1. LaY3Al8 [No. 160]: r²SCAN Drude plasma energy ħΩ_p 3.05 eV, RMS Fermi velocity 3.24 ×10⁵ m/s, resistivity–mean free path product (ρλ) 20.9 ×10⁻¹⁶ Ω m², min. plasma freq. 2.89 eV, maximum Drude plasma frequency 3.13 eV, resistivity–mean free path product along the best axis 19.8 ×10⁻¹⁶ Ω m²